Simulation summary

| formula | space group | system | method | remark | volume [Å³ per atom] |
|---|---|---|---|---|---|
| Ca2FeSbO6 | P21/m | at 1.5 GPa | GGA-PBE | not the ground state | 12.0 |
| LiNbCl6 | R-3 | -0.8% uniaxial strain along [0001] | PET-OMat-S (machine-learned potential) | - | 25.8 |